Calculated properties

Within DFT-HSE06, a vacant Al site close to the coherent, pseudomorphic Al0.5Ga0.5N/GaN(0001) interface (Al0.5Ga0.5N side, 4.1 Å from interface 1, adjacent GaN (0001) with Ga polarity, 4 N bonded site) (remark: one site in one model; this method missed its lab check) is found to have an effective correlation energy U (charge -1) of 0.42 eV and an effective correlation energy U (charge -2) of 0.27 eV. O_i in a-InGaZnO4 (at a site where it rests at charge 0 as a peroxide ion, with O bonded to Ga at 2.05 Å, and O bonded to In at 2.15 Å, In at 2.21 Å, In at 2.65 Å) was studied in DD-PBE0 (remark: a learned potential made the glass; not checked against measurements, and a related check on crystals missed; a single hole may be bound too weakly; one site in one model; includes a lasting rearrangement of the glass), where its effective correlation energy U equals -0.72 eV. interstitial O in a non-crystalline In-Ga-Zn mixed oxide (In:Ga:Zn = 3:1:1 by moles of metal) (site hosting a peroxo group at defect charge 0, one O having Zn and In neighbors at 1.99 and 2.18 Å respectively, its partner three In at 2.15, 2.24 and 2.64 Å) was studied in DD-PBE0 (remark: a learned potential made the glass; not checked against measurements, and a related check on crystals missed; a single hole may be bound too weakly; one site in one model; includes a lasting rearrangement of the glass), where its effective correlation energy U equals -1.09 eV. Within HISS, V_Ge near the interface of HfO2 over SiO2 on Si0.75Ge0.25(001) biaxially strained to Si (3.1 Å into the Si0.75Ge0.25 from interface 4, the lower (001) face of Si0.75Ge0.25 against SiO2, site bonded to 2 Ge + 2 Si) (remark: one site in one model; not converged with the cell's size; the same calculation in HSE06 missed its lab check) is found to have an effective correlation energy U (charge +1) of 0.55 eV, an effective correlation energy U (charge 0) of 0.18 eV and an effective correlation energy U (charge -1) of 0.51 eV. the O interstitial at SiO2/4H-SiC interfaces on the two polar faces (d = 4.6 Å into 4H-SiC, interface 1, 4H-SiC (0001) (Si face)/SiO2, q = 0: bonded to 1 C + 1 Si, q = -2: bonded to 3 Si) was studied in HISS (remark: one site in one model; a charge may be bound only by the small cell; the same calculation in HSE06 missed its lab check), where its effective correlation energy U (charge -1) equals -1.30 eV. interstitial O near the interface of Si4O5N2 on Si(001) (2.7 Å into the amorphous Si4O5N2 from interface 1, bonded to 1 N + 1 Si at charge 0, bonded to 2 Si at charge -2) was studied in DFT-r2SCAN (remark: one site in one model; not converged with the cell's size; the same calculation in HSE06 missed its lab check), where its effective correlation energy U (charge -1) equals 0.43 eV. Within DFT-HSE06, interstitial H near the Si3N4/Si(111) interface (interface 1, 2.4 Å deep in Si, 1 bonded Si neighbours when charged +1, 1 when charged -1) (remark: one site in one model; this method missed its lab check) is found to have an effective correlation energy U (charge 0) of -0.75 eV. an O vacancy near the interface of HfO2/SiO2 on Si(001) (model 2) (a-HfO2, 3.7 Å from interface 3 = 2nd SiO2/HfO2 interface, 3×Hf coordination) was studied in DFT-HSE06 (remark: one site in one model; a lower structure may be missing; this method missed its lab check), where its effective correlation energy U (charge +1) equals -0.07 eV.